Simulation summary

Formula, Symmetry, System, Theory, Remark, Result
MgB2GeN4, I-42m, at 4 GPa, DFT (PBEsol), -, volume 8 Å³/atom
ZnAlBO4, I-4, -, LDA+U, -, average electron effective mass 0.45 m₀
HfNb5Pd2, Immm, "(100) plane strained biaxially by +2%, remaining dimensions unchanged", DFT (PBEsol), -, "near-Fermi-level density of states (DOS, window half-width ≈ 0.2 eV) 1.086 states/eV per atom; E(ε) − E(0) 15.78 meV per atom; avg. in-plane stress (+ = tension) 7.003 GPa"
Zr4RuCu, Cmmm, (100)-plane biaxial strain: -1%, PET-OMAD-S (machine-learned potential), without LO-TO splitting, highest optical phonon frequency at Γ 224 1/cm